Calculated properties

compound  symmetry  case  functional  result
AuCu21Ir2  P2/m  -  r2SCAN  ρ 11.02 g/cc; mean nearest-neighbour distance 2.513 Å; cell length a 4.419 Å; length of lattice vector b 10.32 Å; lattice parameter c 6.335 Å; cell angle beta (conventional cell) 92.19 °
CdSeSnTe  R3m  -  r2SCAN+rVV10  ρ 6.734 g/cc; mean nearest-neighbour distance 2.962 Å; cell length a 4.245 Å; lattice parameter c 41.49 Å; mean first-shell distance at the Cd site 2.923 Å
ordered Hg0.25Cd0.75Te0.25Se0.75  R3m  -  HSE06  ρ 6.112 g/cc; mean nearest-neighbour distance 2.691 Å; cell length a 8.854 Å; lattice parameter c 10.83 Å; mean Hg-site bond distance (CN = 4) 2.722 Å
GaO3Sb  Pm-3m  -  HSE06  ρ 7.159 g/cc; mean nearest-neighbour distance 2.066 Å; cell length a 3.816 Å; mean Sb-site bond distance (CN = 12) 2.698 Å
Sb4Se8Si  F-43m  -  r2SCAN  ρ 4.984 g/cc; mean nearest-neighbour distance 2.562 Å; cell length a 11.52 Å; mean Sb-site bond distance (CN = 9) 3.223 Å
PbTe2Zn  Amm2  -  r2SCAN+rVV10  ρ 7.371 g/cc; mean nearest-neighbour distance 2.840 Å; cell length a 4.030 Å; length of lattice vector b 4.042 Å; lattice parameter c 14.60 Å; mean Zn-site bond distance (CN = 5) 2.864 Å
Mn2Ni3Zn  P-3m1  -  r2SCAN  ρ 8.039 g/cc; mean nearest-neighbour distance 2.491 Å; cell length a 4.090 Å; lattice parameter c 10.02 Å; mean first-shell distance at the Ni site 2.634 Å
Ag4La5Si  P4/mmm  -  r2SCAN  ρ 7.010 g/cc; mean nearest-neighbour distance 3.246 Å; cell length a 3.839 Å; lattice parameter c 18.55 Å; mean Si-site bond distance (CN = 8) 3.154 Å
BiMg6NSb  F-43m  +3% (001) biaxial strain  r2SCAN  ρ 4.495 g/cc; mean nearest-neighbour distance 2.387 Å; minimum first-shell distance around Sb 3.144 Å; d_max from Sb to its first coordination shell 3.254 Å; lattice strain perpendicular to the (001) planes -4.253 %
B4NAsSb2  Amm2  -  r2SCAN  ρ 5.612 g/cc; mean nearest-neighbour distance 1.911 Å; cell length a 3.425 Å; length of lattice vector b 6.733 Å; lattice parameter c 9.642 Å; mean N-site bond distance (CN = 4) 1.825 Å
Fe7TiZr  Cm  -  PBEsol  ρ 7.812 g/cc; mean nearest-neighbour distance 2.396 Å; cell length a 4.586 Å; length of lattice vector b 8.304 Å; lattice parameter c 6.325 Å; cell angle beta (conventional cell) 110.7 °
ordered GeS0.25Se0.5Te0.25  I-42m  -  r2SCAN  ρ 4.535 g/cc; mean nearest-neighbour distance 2.617 Å; cell length a 5.465 Å; lattice parameter c 14.91 Å; mean Ge-site bond distance (CN = 4) 2.693 Å
Au3Ni2Y3  P-62m  -  r2SCAN  ρ 10.16 g/cc; mean nearest-neighbour distance 2.759 Å; cell length a 7.053 Å; lattice parameter c 3.699 Å; mean Au-site bond distance (CN = 10) 2.996 Å
ordered HgS0.5Te0.5  Pmc21  -  PBEsol  ρ 7.841 g/cc; mean nearest-neighbour distance 2.620 Å; cell length a 4.374 Å; length of lattice vector b 7.566 Å; lattice parameter c 7.177 Å; mean first-shell distance at the Hg site 3.089 Å
AuClI2K4  P2/m  -  HSE06  ρ 3.274 g/cc; mean nearest-neighbour distance 3.374 Å
Co7Al  Fm-3m  -0.8% biaxial strain in the (001) plane  r2SCAN  ρ 8.242 g/cc; mean nearest-neighbour distance 2.484 Å; minimum first-shell distance around Co 2.484 Å; d_max from Co to its first coordination shell 2.511 Å; lattice strain perpendicular to the (001) planes 1.289 %
As3BGa2  Cmc21  -  r2SCAN  ρ 5.323 g/cc; mean nearest-neighbour distance 2.267 Å; cell length a 3.766 Å; length of lattice vector b 19.91 Å; lattice parameter c 6.241 Å; mean B-site bond distance (CN = 4) 2.174 Å
Co2Pd5Cu  I4/mmm  -  r2SCAN  ρ 10.66 g/cc; mean nearest-neighbour distance 2.683 Å; cell length a 5.465 Å; lattice parameter c 7.447 Å; mean Co-site bond distance (CN = 12) 2.699 Å
Ca4As2HBr  R3m  R3m order with 20% unlike pairs  r2SCAN  ρ 3.118 g/cc; mean nearest-neighbour distance 2.824 Å
Mg2Nb2O7  C2/m  -  r2SCAN  ρ 3.890 g/cc; mean nearest-neighbour distance 1.887 Å; cell length a 6.594 Å; length of lattice vector b 8.705 Å; lattice parameter c 5.269 Å; cell angle beta (conventional cell) 102.1 °
Co4Pd3Pt2  C2/m  -  PBEsol  ρ 13.35 g/cc; mean nearest-neighbour distance 2.539 Å; cell length a 11.20 Å; length of lattice vector b 3.712 Å; lattice parameter c 5.969 Å; cell angle beta (conventional cell) 108.7 °
Sc2CuGa2  Amm2  -  r2SCAN  ρ 5.600 g/cc; mean nearest-neighbour distance 2.626 Å; cell length a 3.179 Å; length of lattice vector b 4.157 Å; lattice parameter c 13.14 Å; mean Cu-site bond distance (CN = 9) 2.727 Å
ordered Hf0.5Zr0.5O2  P21/c  -  r2SCAN  ρ 7.308 g/cc; mean nearest-neighbour distance 2.083 Å; cell length a 5.823 Å; length of lattice vector b 4.843 Å; lattice parameter c 5.821 Å; cell angle beta (conventional cell) 112.5 °
Rb2AgCrI6  P-3m1  spins alternating (10-11) planes  r2SCAN  ρ 4.482 g/cc; mean nearest-neighbour distance 3.020 Å